Relaxed structures from a DFT study of Pd on Si's site at the perfect 60° dislocation in Si (Fd-3m)

They can include metastable forms and reference structures, such as a clean host or a free molecule. Learned potentials proposed many of the starting structures, and made any amorphous part.

The defect in the dipole's cell (PdSi575), relaxed in r2SCAN:
576
Lattice="18.2425 -18.9558 -1.0481 21.6862 18.9558 0.6063 0 0 15.3992" pbc="T T T"
Si 23.818 -0.39 -0.153
Si 17.627 -2.763 -0.057
Si 25.95 0.464 -0.129
Si 19.815 -16.203 -0.001
Si 22.103 -15.404 0.016
Si 15.477 -3.601 0.006
Si 22.112 -3.552 -0.025
Si 24.323 -2.728 0.001
Si 15.46 -15.433 0.054
Si 15.63 -13.082 0.121
Si 22.272 -13.035 0.066
Si 17.838 -12.252 0.079
Si 24.547 -12.27 0.111
Si 17.889 -9.891 0.1
Si 24.594 -9.875 0.109
Si 20.101 -9.084 0.079
Si 13.494 -6.84 0.138
Si 20.051 -6.72 0.05
Si 26.844 -6.645 0.128
Si 15.637 -5.955 0.083
Si 22.263 -5.92 0.053
Si 11.296 -3.183 0.139
Si 13.527 -9.16 0.164
Si 26.85 -9.073 0.171
Si 29.096 -5.754 0.192
Si 29.096 -3.297 0.152
Si 11.325 -9.895 0.327
Si 31.533 -2.626 0.347
Si 10.892 -0.934 0.329
Si 32.195 -0.308 0.419
Si 9.125 -6.152 0.47
Si 38.787 -0.427 0.502
Si 34.477 0.405 0.498
Si 6.911 -6.8 0.589
Si 9.142 -3.865 0.58
Si 4.99 -2.751 0.747
Si 34.918 2.741 0.712
Si 30.552 3.859 0.748
Si 32.997 6.752 0.86
Si 5.433 -0.415 0.962
Si 7.708 0.308 1.034
Si 1.139 0.409 0.965
Si 30.772 6.128 0.972
Si 8.401 2.618 1.131
Si 28.597 9.847 1.115
Si 26.484 6.705 1.244
Si 29.036 0.85 1.282
Si 10.844 3.289 1.345
Si 10.843 5.743 1.3
Si 13.088 9.061 1.32
Si 26.42 9.051 1.266
Si 24.306 13.057 1.339
Si 17.682 5.91 1.442
Si 24.309 5.925 1.413
Si 13.096 6.634 1.366
Si 19.895 6.706 1.441
Si 19.841 9.069 1.405
Si 15.344 9.862 1.378
Si 22.053 9.871 1.377
Si 22.099 12.231 1.392
Si 15.389 12.258 1.371
Si 17.664 13.02 1.411
Si 24.459 15.41 1.41
Si 15.63 2.725 1.505
Si 17.841 3.545 1.529
Si 24.477 3.576 1.532
Si 17.828 15.388 1.456
Si 20.115 16.185 1.469
Si 22.325 2.743 1.573
Si 28.497 3.022 1.624
Si 13.976 -0.459 1.677
Si 20.535 -0.416 1.745
Si 16.116 0.386 1.672
Si 27.149 -0.347 1.795
Si 22.71 0.401 1.764
Si 18.748 -15.403 1.935
Si 18.756 -3.57 1.884
Si 14.376 -2.81 1.926
Si 20.94 -2.762 1.878
Si 16.507 -16.239 1.951
Si 18.925 -13.043 1.992
Si 21.164 -12.241 1.991
Si 21.217 -9.873 2.003
Si 16.79 -9.101 2.029
Si 23.454 -9.085 2.024
Si 16.736 -6.747 2.008
Si 23.415 -6.706 1.99
Si 18.92 -5.931 1.967
Si 25.649 -5.894 2.032
Si 12.363 -3.91 2.043
Si 25.535 -3.513 1.958
Si 27.778 -2.642 2.023
Si 14.566 -12.265 2.051
Si 14.604 -9.928 2.084
Si 27.975 -9.921 2.115
Si 30.229 -6.618 2.142
Si 12.432 -6.193 2.116
Si 32.519 -5.878 2.244
Si 10.23 -9.168 2.292
Si 32.638 -3.49 2.277
Si 34.985 -2.762 2.341
Si 31.187 0.69 2.278
Si 10.227 -6.868 2.357
Si 35.483 -0.428 2.418
Si 37.757 0.379 2.442
Si 5.865 -5.973 2.537
Si 8.124 -2.956 2.54
Si 5.938 -3.645 2.638
Si 31.611 2.972 2.645
Si 33.857 3.628 2.618
Si 10.845 -0.899 2.774
Si 34.041 5.948 2.753
Si 2.187 -0.403 2.888
Si 4.475 0.403 2.929
Si 8.566 -0.674 2.954
Si 4.952 2.74 2.987
Si 29.699 6.823 2.96
Si 29.691 9.126 3.021
Si 7.3 3.464 3.057
Si 7.42 5.856 3.092
Si 27.533 6.047 3.231
Si 9.71 6.598 3.201
Si 11.964 9.903 3.227
Si 25.327 9.893 3.188
Si 25.353 12.229 3.237
Si 12.153 2.624 3.326
Si 14.289 5.876 3.313
Si 23.198 6.725 3.328
Si 16.484 9.07 3.313
Si 23.142 9.076 3.296
Si 18.724 9.857 3.328
Si 18.774 12.226 3.333
Si 21.015 13.024 3.326
Si 14.401 3.493 3.393
Si 21.014 5.914 3.373
Si 16.524 6.69 3.353
Si 21.189 15.385 3.382
Si 23.433 16.215 3.362
Si 12.689 0.303 3.505
Si 18.998 2.747 3.48
Si 25.511 2.78 3.502
Si 21.182 3.556 3.472
Si 17.221 -0.425 3.641
Si 19.384 0.399 3.641
Si 27.575 3.741 3.557
Si 23.916 -0.4 3.711
Si 26.083 0.473 3.726
Si 19.82 -16.203 3.845
Si 22.105 -3.56 3.825
Si 17.635 -2.768 3.8
Si 15.427 -15.432 3.866
Si 22.102 -15.398 3.862
Si 22.27 -13.032 3.914
Si 17.834 -12.256 3.924
Si 17.884 -9.895 3.946
Si 20.097 -9.089 3.926
Si 20.047 -6.724 3.897
Si 15.639 -5.959 3.938
Si 22.26 -5.927 3.902
Si 15.488 -3.603 3.851
Si 11.221 -3 3.852
Si 24.32 -2.747 3.854
Si 15.621 -13.08 3.954
Si 24.544 -12.269 3.958
Si 24.591 -9.876 3.958
Si 13.54 -9.185 4.043
Si 26.848 -9.079 4.021
Si 13.51 -6.874 4.042
Si 26.837 -6.654 3.979
Si 29.089 -5.769 4.042
Si 29.078 -3.322 3.999
Si 11.333 -9.906 4.184
Si 31.504 -2.648 4.187
Si 32.072 -0.316 4.215
Si 9.136 -6.099 4.309
Si 34.403 0.408 4.316
Si 6.922 -6.757 4.434
Si 9.136 -3.8 4.405
Si 38.799 -0.435 4.352
Si 34.866 2.744 4.505
Si 5.015 -2.753 4.612
Si 30.773 3.779 4.725
Si 33.007 6.741 4.718
Si 1.129 0.411 4.807
Si 30.793 6.078 4.84
Si 5.532 -0.426 4.852
Si 7.877 0.287 4.971
Si 8.433 2.624 4.992
Si 28.596 9.891 4.969
Si 26.415 6.867 5.118
Si 26.389 9.173 5.12
Si 10.861 3.297 5.205
Si 10.85 5.748 5.155
Si 13.101 6.636 5.219
Si 13.091 9.061 5.172
Si 15.347 9.859 5.23
Si 22.053 9.876 5.227
Si 22.099 12.235 5.243
Si 15.394 12.252 5.224
Si 24.313 13.048 5.189
Si 17.677 5.909 5.294
Si 24.292 5.941 5.256
Si 19.891 6.705 5.293
Si 19.84 9.07 5.255
Si 17.668 13.013 5.261
Si 17.834 15.379 5.305
Si 24.474 15.406 5.268
Si 20.117 16.179 5.316
Si 15.616 2.726 5.354
Si 22.28 2.748 5.425
Si 28.726 2.971 5.405
Si 17.83 3.541 5.383
Si 24.418 3.585 5.402
Si 13.845 -0.502 5.501
Si 16.011 0.377 5.508
Si 20.548 -0.417 5.576
Si 22.71 0.407 5.579
Si 18.76 -3.573 5.738
Si 20.942 -2.764 5.729
Si 27.239 -0.329 5.712
Si 16.494 -16.234 5.772
Si 18.741 -15.406 5.771
Si 18.922 -13.045 5.839
Si 21.163 -12.244 5.841
Si 23.414 -6.708 5.841
Si 18.929 -5.932 5.819
Si 12.293 -3.737 5.806
Si 25.537 -3.513 5.811
Si 14.38 -2.811 5.763
Si 14.593 -12.276 5.907
Si 14.629 -9.95 5.944
Si 21.214 -9.875 5.853
Si 16.8 -9.097 5.88
Si 23.453 -9.088 5.874
Si 16.746 -6.742 5.859
Si 12.388 -6.062 5.932
Si 25.649 -5.895 5.884
Si 27.784 -2.646 5.877
Si 27.975 -9.918 5.967
Si 30.229 -6.616 5.994
Si 10.24 -9.143 6.132
Si 32.519 -5.875 6.091
Si 32.639 -3.486 6.12
Si 10.222 -6.841 6.196
Si 34.985 -2.759 6.181
Si 35.464 -0.423 6.236
Si 31.372 0.648 6.22
Si 37.749 0.381 6.274
Si 5.882 -5.958 6.397
Si 8.187 -2.95 6.414
Si 29.094 0.859 6.429
Si 5.982 -3.628 6.505
Si 34 3.624 6.504
Si 31.817 2.936 6.576
Si 34.073 5.95 6.608
Si 2.162 -0.403 6.721
Si 4.433 0.413 6.74
Si 4.946 2.744 6.83
Si 29.708 6.854 6.792
Si 8.769 -0.726 6.912
Si 7.296 3.477 6.899
Si 7.417 5.864 6.938
Si 29.701 9.153 6.859
Si 27.502 6.189 7.039
Si 27.56 3.911 7.148
Si 9.708 6.603 7.05
Si 23.141 9.086 7.15
Si 11.964 9.905 7.078
Si 25.32 9.923 7.075
Si 25.36 12.255 7.106
Si 12.159 2.595 7.189
Si 14.288 5.871 7.168
Si 21.013 5.916 7.227
Si 16.523 6.687 7.208
Si 23.196 6.732 7.183
Si 16.484 9.068 7.166
Si 18.723 9.855 7.182
Si 18.772 12.223 7.187
Si 21.012 13.022 7.179
Si 21.181 15.382 7.233
Si 23.42 16.211 7.206
Si 18.992 2.747 7.336
Si 25.559 2.795 7.31
Si 14.403 3.485 7.253
Si 21.17 3.556 7.337
Si 12.756 0.28 7.43
Si 17.221 -0.419 7.457
Si 23.824 -0.4 7.544
Si 19.398 0.4 7.472
Si 25.964 0.445 7.545
Si 17.628 -2.761 7.644
Si 19.806 -16.205 7.694
Si 15.501 -15.434 7.734
Si 22.097 -15.406 7.713
Si 15.479 -3.596 7.707
Si 22.107 -3.56 7.676
Si 24.314 -2.738 7.7
Si 15.641 -13.082 7.815
Si 22.269 -13.037 7.766
Si 17.845 -12.251 7.776
Si 24.545 -12.273 7.811
Si 17.891 -9.891 7.798
Si 24.592 -9.877 7.81
Si 20.101 -9.086 7.778
Si 13.502 -6.83 7.837
Si 20.049 -6.722 7.751
Si 26.842 -6.649 7.83
Si 15.643 -5.949 7.783
Si 22.26 -5.925 7.753
Si 11.3 -3.176 7.839
Si 13.544 -9.148 7.863
Si 26.849 -9.076 7.873
Si 29.095 -5.758 7.895
Si 29.094 -3.304 7.854
Si 11.345 -9.877 8.026
Si 31.538 -2.64 8.045
Si 10.893 -0.928 8.029
Si 32.234 -0.336 8.135
Si 9.129 -6.14 8.171
Si 38.782 -0.425 8.207
Si 34.507 0.392 8.202
Si 6.915 -6.781 8.292
Si 9.145 -3.855 8.281
Si 4.989 -2.749 8.448
Si 34.98 2.725 8.379
Si 30.812 3.853 8.53
Si 33.032 6.774 8.556
Si 5.431 -0.413 8.662
Si 7.707 0.308 8.734
Si 1.137 0.406 8.666
Si 30.818 6.136 8.671
Si 8.399 2.618 8.832
Si 28.599 9.87 8.824
Si 29.052 0.916 8.862
Si 28.666 3.171 8.989
Si 10.844 3.29 9.046
Si 10.843 5.744 9.001
Si 26.428 6.847 9.004
Si 13.089 9.062 9.023
Si 26.394 9.156 8.993
Si 24.305 13.058 9.049
Si 17.684 5.912 9.147
Si 24.297 5.941 9.107
Si 13.097 6.635 9.069
Si 19.896 6.707 9.149
Si 19.841 9.07 9.109
Si 15.345 9.863 9.081
Si 22.053 9.873 9.085
Si 22.097 12.233 9.096
Si 15.39 12.259 9.077
Si 17.665 13.021 9.113
Si 24.457 15.411 9.115
Si 15.637 2.728 9.216
Si 17.849 3.548 9.248
Si 24.458 3.589 9.228
Si 17.828 15.39 9.159
Si 20.114 16.186 9.17
Si 22.312 2.752 9.274
Si 13.978 -0.456 9.379
Si 20.544 -0.41 9.444
Si 16.118 0.389 9.374
Si 27.191 -0.281 9.493
Si 22.72 0.41 9.46
Si 18.749 -15.402 9.637
Si 18.76 -3.565 9.585
Si 14.379 -2.806 9.626
Si 20.944 -2.758 9.579
Si 16.51 -16.239 9.657
Si 18.925 -13.041 9.693
Si 14.587 -12.257 9.749
Si 21.165 -12.239 9.692
Si 21.219 -9.87 9.704
Si 16.8 -9.095 9.729
Si 23.457 -9.079 9.725
Si 16.741 -6.741 9.708
Si 23.421 -6.698 9.69
Si 18.925 -5.926 9.668
Si 25.656 -5.879 9.731
Si 12.366 -3.904 9.743
Si 25.547 -3.492 9.656
Si 27.787 -2.599 9.717
Si 14.617 -9.921 9.783
Si 27.974 -9.919 9.817
Si 30.227 -6.613 9.847
Si 12.438 -6.186 9.815
Si 31.182 0.713 9.947
Si 10.242 -9.157 9.988
Si 32.517 -5.874 9.95
Si 32.634 -3.484 9.987
Si 34.981 -2.759 10.045
Si 10.232 -6.859 10.056
Si 35.477 -0.425 10.141
Si 5.865 -5.965 10.241
Si 8.124 -2.953 10.242
Si 37.753 0.381 10.153
Si 5.937 -3.639 10.341
Si 31.836 2.931 10.346
Si 34.018 3.62 10.314
Si 34.072 5.95 10.446
Si 10.845 -0.898 10.475
Si 2.184 -0.402 10.592
Si 4.473 0.403 10.631
Si 29.726 6.832 10.646
Si 8.566 -0.671 10.655
Si 4.945 2.741 10.688
Si 29.705 9.134 10.716
Si 7.295 3.464 10.758
Si 7.418 5.856 10.793
Si 27.627 3.774 10.941
Si 27.546 6.091 10.896
Si 9.708 6.599 10.902
Si 11.962 9.906 10.929
Si 25.321 9.914 10.936
Si 12.152 2.624 11.028
Si 14.29 5.876 11.015
Si 23.207 6.721 11.041
Si 16.484 9.071 11.016
Si 23.145 9.075 11.003
Si 18.724 9.858 11.032
Si 18.774 12.227 11.036
Si 25.35 12.245 10.961
Si 21.015 13.026 11.031
Si 14.401 3.493 11.097
Si 21.023 5.913 11.081
Si 16.525 6.691 11.057
Si 21.187 15.387 11.085
Si 23.432 16.215 11.067
Si 12.689 0.304 11.206
Si 19.034 2.753 11.199
Si 25.571 2.816 11.174
Si 21.231 3.56 11.207
Si 17.228 -0.419 11.34
Si 19.393 0.403 11.341
Si 23.937 -0.378 11.407
Si 26.101 0.513 11.421
Si 22.117 -3.546 11.525
Si 17.639 -2.763 11.5
Si 19.814 -16.199 11.552
Si 15.453 -15.433 11.592
Si 22.098 -15.396 11.566
Si 22.269 -13.029 11.616
Si 17.838 -12.253 11.627
Si 17.889 -9.891 11.649
Si 20.102 -9.083 11.628
Si 20.053 -6.716 11.598
Si 15.644 -5.954 11.638
Si 22.267 -5.915 11.602
Si 15.492 -3.599 11.552
Si 11.221 -2.999 11.553
Si 24.332 -2.726 11.552
Si 15.626 -13.078 11.661
Si 24.544 -12.266 11.658
Si 24.593 -9.871 11.658
Si 13.549 -9.178 11.742
Si 26.848 -9.071 11.722
Si 13.515 -6.869 11.742
Si 26.84 -6.643 11.679
Si 29.087 -5.75 11.744
Si 29.079 -3.293 11.7
Si 11.344 -9.899 11.879
Si 31.495 -2.62 11.892
Si 32.004 -0.269 11.929
Si 9.138 -6.099 12.009
Si 34.368 0.417 12.03
Si 6.924 -6.757 12.132
Si 9.136 -3.801 12.105
Si 38.797 -0.432 12.06
Si 34.905 2.739 12.247
Si 5.014 -2.752 12.315
Si 30.923 3.781 12.326
Si 33.03 6.751 12.405
Si 1.127 0.415 12.511
Si 30.824 6.081 12.523
Si 5.532 -0.426 12.553
Si 7.877 0.287 12.672
Si 8.431 2.624 12.692
Si 28.605 9.891 12.664
Si 28.803 3.168 12.792
Si 26.472 6.807 12.849
Si 26.418 9.13 12.834
Si 10.857 3.297 12.904
Si 10.848 5.748 12.854
Si 13.1 6.636 12.918
Si 13.089 9.062 12.872
Si 15.345 9.861 12.931
Si 22.054 9.872 12.933
Si 22.1 12.233 12.946
Si 15.392 12.254 12.927
Si 24.312 13.053 12.907
Si 17.681 5.907 12.996
Si 24.327 5.935 12.96
Si 19.895 6.703 12.998
Si 19.841 9.068 12.958
Si 17.666 13.016 12.963
Si 17.831 15.382 13.009
Si 24.473 15.41 12.976
Si 20.114 16.182 13.019
Si 15.621 2.724 13.055
Si 17.839 3.539 13.086
Si 13.845 -0.504 13.2
Si 16.012 0.375 13.207
Si 22.407 2.771 13.154
Si 24.593 3.599 13.164
Si 20.562 -0.404 13.274
Si 22.728 0.418 13.278
Si 18.767 -3.566 13.438
Si 20.95 -2.753 13.428
Si 27.247 -0.237 13.433
Si 16.494 -16.233 13.502
Si 18.741 -15.402 13.487
Si 18.923 -13.041 13.544
Si 21.165 -12.238 13.543
Si 23.426 -6.69 13.541
Si 18.932 -5.926 13.519
Si 12.291 -3.742 13.506
Si 25.56 -3.472 13.51
Si 14.378 -2.814 13.463
Si 14.589 -12.272 13.611
Si 14.628 -9.947 13.646
Si 21.22 -9.867 13.554
Si 16.801 -9.094 13.581
Si 23.46 -9.075 13.575
Si 16.748 -6.739 13.559
Si 12.384 -6.068 13.632
Si 25.662 -5.865 13.583
Si 27.808 -2.571 13.582
Si 27.975 -9.916 13.665
Si 30.228 -6.611 13.691
Si 10.235 -9.158 13.827
Si 32.516 -5.866 13.79
Si 32.633 -3.472 13.819
Si 10.219 -6.853 13.894
Si 34.98 -2.753 13.885
Si 35.448 -0.414 13.939
Si 31.282 0.723 13.936
Si 37.74 0.385 13.978
Si 5.883 -5.964 14.097
Si 8.186 -2.954 14.114
Si 5.983 -3.633 14.205
Si 29.002 1.105 14.179
Si 33.977 3.638 14.22
Si 31.779 2.979 14.292
Si 34.066 5.959 14.311
Si 2.165 -0.399 14.421
Si 4.435 0.414 14.441
Si 4.948 2.746 14.53
Si 29.695 6.825 14.465
Si 29.696 9.132 14.548
Si 8.769 -0.729 14.612
Si 7.297 3.478 14.598
Si 7.418 5.866 14.637
Si 27.57 5.912 14.684
Si 9.708 6.605 14.749
Si 23.15 9.074 14.849
Si 11.963 9.908 14.776
Si 25.339 9.889 14.778
Si 25.368 12.23 14.808
Si 12.155 2.592 14.885
Si 14.398 3.483 14.947
Pd 27.986 3.617 14.87
Si 14.286 5.868 14.865
Si 21.027 5.912 14.927
Si 16.521 6.686 14.905
Si 23.214 6.721 14.883
Si 16.482 9.066 14.864
Si 18.721 9.855 14.88
Si 18.771 12.223 14.885
Si 21.011 13.022 14.879
Si 21.181 15.382 14.932
Si 23.418 16.218 14.908
Si 19.015 2.747 15.029
Si 21.205 3.552 15.028
Si 12.754 0.277 15.128
Si 25.783 2.857 15.135
Si 17.223 -0.42 15.155
Si 19.4 0.399 15.169
